Computed values

O-site Cl dopant in amorphous InGaZnO (In/Ga/Zn = 4/1/1), in place of O that had bonds to Ga (2.00 Å), Zn (2.07 Å) and In (2.27 and 2.30 Å), n-type limit (E_F at CBM), ½Cl₂ and ½O₂ reservoirs | HISS (remark: a learned potential made the glass; not checked against measurements; one site in one model; includes a lasting rearrangement of the glass) | E_form, charge state +1 1.63 eV
B1 magnesium oxide, boron atom occupying a magnesium lattice site complexed with an oxygen vacancy, lowest-energy configuration for each charge state | HSE06 (remark: an unsure charge correction; not checked against measurements) | pressure derivative of the (+3/+2) level position above the valence-band maximum -27 meV/GPa | rate of change with pressure of E_C − E_T for the (+3/+2) level 92 meV/GPa
peroxide defect formed by hole self-trapping (charge state +2) in low-density a-InGaZnO₄ (5.53 g/cm³), on atoms within a few Å of an O site at the top of the valence band, originally bonded to Ga at 2.00 Å, Zn at 2.06 Å, In at 2.08 Å, In at 2.16 Å | HISS (remark: a learned potential made the glass; not checked against measurements, and a related check on crystals missed; a single hole may be bound too weakly; one site in one model; includes a lasting rearrangement of the glass; a lower form of another sort isn't counted) | correlation energy U 0.04 eV
C_i at the fcc Rh asymmetric Σ75 (3 4̄ 0)/(2 1̄1 10) GB (52.2° misorientation), position 128 in the MLIP stability order of 141 sites (most stable = 1), coverage of 0.92 solute atoms per nm² | PBEsol + Landauer transport (remark: the same calculation in r2SCAN missed its lab check on pure metals' clean boundaries) | excess specific resistance relative to the clean boundary 0.052 fΩ m² | specific resistance 0.475 fΩ m² | average reflection probability R for electrons incident from the (3 4̄ 0) grain 52.7 % | average reflection probability R for electrons incident from the (2 1̄1 10) grain 52.1 % | G/A (Landauer) 1.102 ×10¹⁵ S/m²